*CCCHCCF → *CCCHCC + *F on theta-CuAl<sub>2</sub>(001) (Al-terminated)
functional: rev-vdW-DF2
C-F distance in the transition state (breaking bond): 1.57 Å
magnitude of the transition state's imaginary frequency (rigid slab): 171 cm-1
net Bader charge on the adsorbate in the transition state: -3.41 e
zero-point correction to the forward barrier: -0.05 eV

elementary step OC(O)CFO* + * → OC(O)CO* + F* on Cu(111)
functional: rev-vdW-DF2
C-F distance in the transition state (breaking bond): 1.85 Å
magnitude of the transition state's imaginary frequency (rigid slab): 187 cm-1
net Bader charge on the adsorbate in the transition state: -1.11 e
zero-point correction to the forward barrier: -0.10 eV